Calculated properties

At the DFT (r2SCAN) level, Al<sub>3</sub>Ho (space group #166) shows a CIE L* of 82, a CIELAB red-green coordinate a* of 1, a CIELAB b* (+ yellow, − blue) of 0.00 and a chroma (C*<sub>ab</sub>) of 1.
According to DFT (r2SCAN), VCr<sub>4</sub>TlS<sub>8</sub> (space group #8) has a band gap pressure coefficient of -19.0 meV/GPa, a computed volumetric deformation potential of the energy gap of 1.14 eV, a computed volume deformation potential of the minimum direct band gap of 1.11 eV, a slope of ln(magnetic moment) vs. ln(volume) of 0.40 and an inverse volume compressibility of 59.9 GPa.
According to r2SCAN+rVV10 shifted to the HSE06 gap, Rb2SrNpS4 (space group P2/m) has a refractive index extrapolated to infinite wavelength of 2.07, an ε<sub>∞</sub> of 4.28, a refractive index at a wavelength of 589 nm of 2.17, a Δn (long-wavelength limit) of 0.143, a birefringence at a wavelength of 589 nm of 0.191 and an E<sub>onset</sub> (direct absorption, α = 1/μm) of 2.67 eV.
According to r2SCAN+rVV10, HgGeSb2 (space group I-42d) has a Re(ε) at 633 nm of 11 and an imaginary part of the dielectric constant at a wavelength of 633 nm of 12.
At the r2SCAN+rVV10 level, C<sub>4</sub>H<sub>12</sub>Cu<sub>2</sub>F<sub>4</sub>N<sub>2</sub>O<sub>4</sub> (space group #15) shows an electron mass parallel to the b-axis of 22 m₀.
At the r2SCAN+rVV10 level, GaSr<sub>2</sub>SbAs (space group #11) shows a C<sub>abs</sub>/V of a small sphere in water (400–700 nm) of 10 μm²/μm³ and a C<sub>abs</sub>/V of a small sphere in water (700–1350 nm) of 5.5 μm²/μm³.
According to r2SCAN+U, NbCrAlO<sub>6</sub> (space group #102) has an electric field gradient V<sub>zz</sub> at Al of 0.39 ×10²¹ V/m², a η<sub>Q</sub>(Al) of 0.41, an absolute value of the nuclear quadrupole coupling constant of aluminum of 1.37 MHz, a highest Al NQR frequency of 0.398 MHz, an electric field gradient V<sub>zz</sub> at Cr of -8.53 ×10²¹ V/m² and a η<sub>Q</sub>(Cr) of 0.27.
At the DFT (r2SCAN) level, Zn<sub>3</sub>B<sub>7</sub>O<sub>13</sub>F boracite shows a 11 component of the elastic stiffness tensor in Voigt notation of 306 GPa, a 12 component of the elastic stiffness tensor in Voigt notation of 110 GPa, a 13 component of the elastic stiffness tensor in Voigt notation of 79.5 GPa, a 33 component of the elastic stiffness tensor in Voigt notation of 238 GPa, a 44 component of the elastic stiffness tensor in Voigt notation of 93.2 GPa and a 14 component of the elastic stiffness tensor in Voigt notation of -11.1 GPa.
At the r2SCAN+rVV10 level, PtPSe₄ (space group C2/m, #12) shows a reflectance at 450 nm of 47 %, a reflectance at 550 nm of 41 %, a reflectance at 633 nm of 40 % and a reflectance at 650 nm of 41 %.
At the r2SCAN with spin–orbit coupling level, K3Y2RhO6 (space group C2/m) shows a spin-orbit-induced spin splitting in the valence band of 0.00 meV, an α (VB spin splitting) of 0.00 eV Å, a SOC-induced conduction-band spin splitting of 0.00 meV and a spin-splitting coefficient α<sub>CB</sub> of 0.00 eV Å.
According to DFT (r2SCAN), Al<sub>3</sub>ZnTi<sub>5</sub> (space group #193) has an absolute value of the nuclear quadrupole coupling constant of aluminum of 6.37 MHz and a highest Al NQR frequency of 1.87 MHz.
According to DFT (r2SCAN), K<sub>2</sub>RuO<sub>5</sub>H<sub>2</sub> (space group #19) has an energy above hull (E<sub>hull</sub>) of 0.0 meV per atom, an E<sub>coh</sub> of 4.07 eV atom⁻¹ and a density of 3.10 g/cm^3.